Calculated properties

Calculations on an adlayer of dmbd on Ru(10-11) (0.93 nm² cell, dmbd: 2,3-dimethylbutadiene) with rev-vdW-DF2 (remark: not checked against measurements) yield an average adsorption energy per adsorbate at a coverage of 1.1 nm⁻² (negative if bound) of -2.74 eV, an average adsorption energy per adsorbate at a coverage of 2.2 nm⁻² (negative if bound) of -2.58 eV and an average adsorption energy per adsorbate at a coverage of 3.2 nm⁻² (negative if bound) of -2.00 eV.
Calculations on the first-order saddle point on the gas-phase protolysis pathway from Ga(C2H5)3 + HI to Ga(C2H5)2I + C2H6 (singlet path) with ωB97X-D3(BJ) yield an abs(ν_imag) of 590 cm^-1 and a sum of Hirshfeld charges on the atoms of the first reactant of 0.00 e.
With HSE06, we obtain for a zinc-on-silicon substitution in 4H-SiC (4H polytype, charge -1, spin 1/2, on the hexagonal site of Si, about Cs symmetry, nucleus: C with 3 Si at 1.85 to 1.86 Å and 1 Zn at 2.17 Å, with the most spin) a smallest-magnitude principal component of the carbon-13 HFC tensor of 6.84 MHz, a ¹³C hyperfine tensor eigenvalue with the second-largest absolute value of 7.47 MHz, a ¹³C hyperfine tensor eigenvalue with the largest absolute value of 143 MHz and a core-polarization contribution to the ¹³C isotropic hyperfine coupling constant of -52.9 MHz.
Calculations on the reaction NH2* + Si(nBu)(OH)3 → C4H11O3Si* + NH3 (Si(nBu)(OH)3 = butyltrihydroxysilane) on a-Si3N4 with an areal density of 4.3 per nm² for NH2 and 4.3 per nm² for NH (1.16 nm² cell, gas at 10 Pa) with transition-state theory on ωB97M-V//r²SCAN+rVV10 (remark: r2SCAN+rVV10 missed its lab check on sticking probabilities; its edge-sharing tetrahedra may be unusually reactive; one patch of a glass that a learned potential made; the slab has a lower form; with estimated vibrations) yield an Arrhenius activation energy of the reaction from the adsorbed state at 250 °C of 1.12 eV, a log10 of the first-order rate constant for reaction of the adsorbed species, in s⁻¹, at 250 °C of 1.5, a log10 of the backward rate constant (s⁻¹) at 250 °C of -1.8 and a log10 of the reaction probability at 250 °C of -6.0.
With r²SCAN+SOC + Boltzmann transport with a constant mean free path, we obtain for Y3Rh2Si3 [Cmcm] (r2SCAN structure, axes a < b < c) (remark: the same calculation in r2SCAN missed its lab check; the mean Hall coefficient's sign depends on the scattering that is assumed) an ordinary low-field Hall coefficient R_H for B ∥ a at 295 K (negative for electrons) of -5.17 ×10⁻¹⁰ m³/C, a 295 K ordinary Hall coeff. (low field, B along b, − for electrons, + for holes) of -3.89 ×10⁻¹⁰ m³/C, a weak-field ordinary Hall constant at 295 K for a c-axis field (positive if hole-like) of 1.73 ×10⁻¹⁰ m³/C and a direction-averaged ordinary low-field Hall coefficient R_H at 295 K (negative for electrons) of -2.44 ×10⁻¹⁰ m³/C.
Calculations on a pair of neutral Sn and Cs atoms in vacuum (lowest electronic state found, the interaction energy over the bare nuclei's repulsion) with scalar-relativistic r²SCAN (remark: not checked against measurements) yield a screening function Φ(R = 0.35 Å) of 0.0872, a screening function Φ(R = 0.4 Å) of 0.0698, a screening function Φ(R = 0.45 Å) of 0.0566, a screening function Φ(R = 0.5 Å) of 0.0464, a screening function Φ(R = 0.6 Å) of 0.0311 and a screening function Φ(R = 0.7 Å) of 0.0216.
Calculations on interstitial N in diamond cubic Si [Fd-3m] (charge 0, spin 1/2, about Cs symmetry) with HSE06 yield a total spin population on the N atoms of 0.02 electrons and a total spin population on the Si atoms of 0.98 electrons.
Calculations on the reaction C6H6 → C6H5* + H* (by C-H scission, with the H going to the surface's N) on bare (100) face of TiN (1.16 nm² cell) with r²SCAN+rVV10 (remark: its electronic state is in doubt) yield a d_TS(H–N) of the bond formed in the reaction of 1.25 Å, a C–H separation at the saddle point for the bond that breaks of 1.50 Å and a minimum possible magnitude of the transition state's imaginary frequency of 1109 cm^-1.
Calculations on a silicon-on-phosphorus substitution in InP (charge -1, no free-carrier scattering, 1e20 defects/cm³, 300 K, relaxation-time approximation) with HSE06 (partly with r²SCAN force constants) + T-matrix and Boltzmann transport (remark: the same calculation in r2SCAN missed its lab check on dopants that give free carriers; the defect's scattering is probably a little low; the change in the bonds probably reaches beyond the atoms calculated) yield a phonon frequency at 50% cumulative lattice thermal conductivity of 1.4 THz and a phonon MFP at 50% thermal conductivity accumulation of 650 nm.
Calculations on antipolar orthorhombic ZrO2 (Pbca) with 3.12 cat.% Al, 3.12 cat.% Y and charge-compensating oxygen vacancies (1.56% of O sites) (stress-free, one quasi-random Zr30AlYO63 cell) with r²SCAN+rVV10 (remark: not checked against measurements) yield an energy relative to the polar orthorhombic Pca2_1 phase of -12.4 meV per formula unit.
Calculations on a freestanding (010)-oriented nonpolar Pbcn HfO2 thin film with a thickness of 5 cation layers (indexed on a 4.9 × 5.7 × 5.2 Å cell, bare) with PBEsol on r²SCAN+rVV10 geometries (remark: not checked against measurements) yield a γ_surf (mean of both faces) of 1.4 J/m², an energy with respect to the bulk monoclinic (P21/c) phase of 585.7 meV per cation, an E_rel of the parent crystal (reference: bulk monoclinic P21/c) of 133.1 meV per cation and a magnitude of the vacuum potential step across the slab of 0.01 eV.
Calculations on HfCp2Cl2 adsorbed on bare W(110) (coverage 0.88 per nm², reacted: split into HfC10H9Cl (on W), H (on W) and Cl (on W), 1 Hf-Cl and 1 C-H bonds opened) with r²SCAN+rVV10 (remark: this method missed its lab check; other products may be lower) yield a reactive adsorption energy E_ads vs. gas-phase adsorbate (more negative = stronger binding) of -3.89 eV.
Calculations on GaN with dual cation substitution by Zn (33.3%) and Ta (16.7%) in the layered-hexagonal (h-BN-type) phase, layers held planar (stress-free, one quasi-random Ga24Zn16Ta8N48 cell) with PBEsol (remark: not checked against measurements) yield a unit-cell dimension a of 3.379 Å and a unit-cell parameter c of 4.694 Å.
Calculations on W substituting for one Al atom in the top layer of Al/Ru-terminated RuAl(110) with RPBE on rescaled rev-vdW-DF2 geometries (remark: the same calculation in rev-vdW-DF2 missed its lab check on pure metals) yield a substitution energy E_sub (W on the Al site, elemental solid reference states) of 0.95 eV and a segregation energy relative to the equivalent site 4.2 Å below the surface (negative if this site is favored) of 0.67 eV.
Calculations on a Ga atom (bonded to 5 O; to 4 O without the defect; 3.80 Å from the defect) at an O vacancy (charge 0; the missing O was bonded to 2 Ga and 1 Zn; nearest metals Ga at 1.5 Å, Ga at 1.8 Å, Ga at 3.2 Å, Zn at 3.3 Å and Zn at 3.4 Å) in amorphous 1:1:2 indium-gallium-zinc oxide with r²SCAN (remark: not checked against measurements; a learned potential made the glass; includes a lasting rearrangement of the glass; with the core hole its sign may differ) yield a Ga 1s binding energy shift in the initial-state approximation, relative to the Ga mean in the pristine film of 0.33 eV and a defect-induced initial-state shift in the Ga 1s binding energy of the same atom of 0.04 eV.
With TASK, we obtain for an O dangling bond (backed by one Si) near the interface of SiO2 on Si(001) (model 4) (7.4 Å into the amorphous SiO2 from interface 1) (remark: one site in one model; one charge is only metastable; the same calculation in HSE06 missed its lab check) an ε(0/-1) − E_VBM, Si of -0.43 eV.